Task: estimate the PBEsol result for NbRb₃SeTe₃ (space group R3m).
Answer: E_f -0.82 eV atom⁻¹

Q: What does WC give for WCoPb₂O₆ (space group C2/m) (remark: doubtful: it includes the strain energy of another functional's geometry)?
A: The E_f is -1.58 eV atom⁻¹.

Task: estimate the PET-OMat-S (machine-learned potential) result for Ti₂HgC (space group R3̄m) (remark: without LO-TO splitting).
Answer: ω_max(Γ) 629 cm⁻¹

Task: estimate the HSE06 result for LaZrSbO6 (space group P312) (remark: doubtful: it includes the strain energy of another functional's geometry).
Answer: E_f -2.84 eV atom⁻¹

In experiments on unstrained PtTe2 (CdI2 type (C6), P-3m1), a = 4.01, c = 5.2 Å. In experiments on unstrained PtTe2 (moncheite, P-3m1), the density is 10.16 g/cm³.
Task: estimate the r2SCAN result for 1T-PtTe₂ (-2% biaxial strain in the (0001) plane) (remark: doubtful).
Answer: cell length c 5.844 angstrom, density 9.393 g/cm3 and strain component in the direction normal to (0001) 6.662 %

Q: What does rVV10 give for ordered Sn₁.₅Ge₁.₅Cl₈ (space group P1)?
A: The calculated smallest direct gap is 1.323 eV.

Q: What does OFR2 give for Hg2Y3 (space group P4/mmm) (at 6 GPa)?
A: The cell volume per atom is 24.3 A^3/atom.

Q: What does PBEsol+DMFT give for MnPtCo4 (space group Cmmm)?
A: The largest persistent d-electron local moment in the paramagnet is 3.605 μB and the largest instantaneous d-shell magnetic moment is 3.765 μB.

Q: What does HSE06+D3(BJ) give for YOF (space group R3̄m) (on the lattice of BiOF)?
A: The calculated smallest direct gap is 6.265 eV.

Task: estimate the PET-OMAD-S (machine-learned potential) result for PtRh₂Mg₆ (space group P3̄m1) (+2% biaxial strain in the (0001) plane).
Answer: strain energy 7.723 meV per atom and ⟨σ_∥⟩ (tension positive) 3.609 GPa

Q: What does PBEsol give for ordered Cd₀.₂Mg₀.₈O (space group I4/mmm)?
A: The hole effective mass (harmonic mean over directions) is 0.628 m_e.

Q: What does r2SCAN give for Al₂InSc₃N₆ (space group Amm2) (-1.2% uniaxial strain along [010])?
A: The calculated smallest direct gap is 1.169 eV.

Q: What does PET-OMat-S (machine-learned potential) give for HgBe₂CdSe₄ (space group I4̄2m)?
A: The second-order elastic constant C44 is 33.85 GPa, the Voigt-Reuss-Hill Poisson ratio ν_VRH is 0.298, the longitudinal wave speed c_L in a polycrystal is 3.939 km/s, the S-wave velocity of the polycrystalline material is 2.113 km/s and the Debye temperature (elastic) is 246.6 K.

Task: estimate the LDA result for Ga₄In₃SbAs₆ (space group R3m) (+2% biaxial strain in the (0001) plane).
Answer: calculated energy gap 0.00 eV

Q: What does PET-MAD-S 1.6+D3(BJ) (machine-learned potential) give for ordered Mg₀.₅Zn₀.₅Te (space group Pmn2₁) (+1% uniaxial strain along [100])?
A: The strain energy is 0.449 meV per atom and the uniaxial stress (tension positive) is 0.466 GPa.

Task: estimate the LDA result for ZnBr3 (space group C2) (remark: doubtful: it includes the strain energy of another functional's geometry).
Answer: E_f -0.94 eV atom⁻¹

Task: estimate the HSE06 result for InAg₂SbSe₄ (space group Fmm2).
Answer: cell volume per atom 28.4 A^3/atom

Task: estimate the GFN1-xTB (tight binding) result for MgPb₅Se₃Te₃ (space group P3m1) (-4.5% biaxial strain in the (11-20) plane, other dimensions held).
Answer: strain energy 71.31 meV per atom and ⟨σ_∥⟩ (tension positive) -10.46 GPa

Task: estimate the rVV10 result for PtHfS₂Se₂ (space group Cm).
Answer: electron effective mass 0.41 m_e

Q: What does rigid-ion Morse (force field) give for Mg₂SiGeO₆ (space group P1) (+1.5% uniaxial strain along [001]) (remark: doubtful: it relaxed to a cell whose proportions differ from the given one's by over 8%)?
A: The strain energy is 1.014 meV per atom and the uniaxial stress (tension positive) is 2.085 GPa.

Q: What does TPSS give for TaBa₃Se₆ (space group C2/m) (remark: doubtful: it includes the strain energy of another functional's geometry)?
A: The E_f is -1.43 eV atom⁻¹.

Task: estimate the rVV10 result for C₁₄H₈ClNO₂ (space group P2₁2₁2₁) (at 1.5 GPa) (remark: without LO-TO splitting).
Answer: ω_max(Γ) 3155 cm⁻¹

Q: What does WC give for Au₃K₂CsSb₂ (space group R3̄m)?
A: The electron effective mass is 0.18 m_e.

Task: estimate the PBEsol result for CuRu₂Nb (space group P4/mmm).
Answer: E_f -0.08 eV atom⁻¹